DFT results

Task: estimate the DD-r²SCAN result for the yttrium-vacancy pair (YAl–VO) in sapphire (Al2O3) (in its lowest form at each charge) (remark: not checked against measurements).
Answer: V_rel (q = +1, E_F = VBM) 9.4 Å³ and relaxation volume (charge state +1, electron reservoir at the CBM) 17.4 Å³